Crystal & Space group & System & Theory & Remark & 900 K Seebeck coefficient when doped to 1e+18 carriers per cubic centimeter [μV K⁻¹] & 900 K Seebeck coefficient when doped to 1e+19 carriers per cubic centimeter [μV K⁻¹] & 900 K Seebeck coefficient when doped to 1e+20 carriers per cubic centimeter [μV K⁻¹] & 900 K Seebeck coefficient when doped to 1e+21 carriers per cubic centimeter [μV K⁻¹] \\
\hline
silver orthoborate & R-3c & hole carriers & r2SCAN + spin-orbit coupling & The undoped crystal's own electrons and holes change the coefficient by 10 μV/K or more up to 10¹⁸ per cm³ at 900 K, and the second set's often at heavier doping and lower temperature too. Those values hang on the gap, and on giving electrons and holes the same relaxation time. r2SCAN usually makes a gap too narrow. HSE06 gives these bands a gap of 2.20 eV & 378 & 606 & 414 & 217 \\